Computed values

amorphous Ga-Zn oxide (Ga:Zn = 5:1), O atom (bonded to 3 Ga and 1 Zn; 2.62 Å from the defect) at interstitial H (charge -1; as H on metal; nearest metals Ga at 1.7 Å, Ga at 2.0 Å, Ga at 2.2 Å, Ga at 2.7 Å and Ga at 2.9 Å); r²SCAN (remark: such values missed their lab check; a learned potential made the glass; usually not the lowest form at this charge); C_Q(¹⁷O): -1.51 MHz; quadrupolar asymmetry: 0.80
cubic CoAl (space group Pm-3m, cubic), substrate-free layer, 4.99 nm thick, parallel to the (110) plane, 25-layer slab at 300 K, current in the [001] direction, from site projections within atomic spheres; GGA-PBEsol; G_layer/G_total (ballistic, layer 7 from the top, Al/Co): 3.6 %; G_layer/G_total (ballistic, layer 8 from the top, Al/Co): 3.6 %; G_layer/G_total (ballistic, layer 9 from the top, Al/Co): 3.6 %; G_layer/G_total (ballistic, layer 10 from the top, Al/Co): 3.6 %; G_layer/G_total (ballistic, layer 11 from the top, Al/Co): 3.6 %; G_layer/G_total (ballistic, layer 12 from the top, Al/Co): 3.7 %
Si(001)-2×1 with H background coverage around the reaction site and one Ga atom just beneath that site, reaction SiH2Cl2(g) → SiH2Cl* + Cl* (dissociative adsorption) at the two atoms of one dimer (bare Si and bare Si), 2.36 nm² surface cell; HSE06-D3(BJ)//r²SCAN+rVV10 (remark: r2SCAN+rVV10 missed its lab check on barriers); Ea from the adsorbed state: 0.49 eV; ETS − E(separated reactants): -0.05 eV; reverse barrier height Eb,rev: 1.70 eV; overall reaction barrier, maximum energy rise from any state to a subsequent state: 0.49 eV
non-crystalline In–Ga–Zn oxide with [In]:[Ga]:[Zn] = 10:1:1, O atom (bonded to 3 In and 1 Zn; 2.75 Å from the defect) at an O vacancy holding two H (charge +2; as one H on metal and a hydroxyl; the missing O was bonded to 3 In and 1 Zn; nearest metals In at 1.9 Å, In at 2.3 Å, Zn at 2.6 Å, In at 2.8 Å and In at 3.4 Å); r²SCAN (remark: not checked against measurements; a learned potential made the glass; without the cell's charged background, about 0.2 eV higher per unit of positive charge; with the core hole its sign may differ); initial-state ΔBE(O 1s) vs. the O mean in the defect-free film: -0.09 eV; initial-state contribution to the O 1s binding energy shift, referenced to the same atom with no defect present: 0.12 eV